Simulation summary

Al(CH3CH(CH2)CH3)Cl bound to the mixed Al–Ru termination of RuAl(110) by rev-vdW-DF2 → Al–Cl bond distance in the adsorbate 2.25 Å